Calculated properties

We ran GGA-PBEsol on the band of the O-H stretch of OH bonded to Hf (the lower in wavenumber of 2 such; one mode per cell) at the reacting site after the step O-HfCl2(OH)* + H2O → O-HfCl(OH)2* + HCl (earlier: HfCl4 binds at O-H and loses Cl as HCl, then H2O replaces the grafted group's Cl with OH, releasing HCl) on α-cristobalite SiO2(101) with 4.9 single silanols per nm² (1.6 nm² cell) (remark: the product may have lower forms) and found that its bond length averaged over the stretching bonds is 0.972 Å.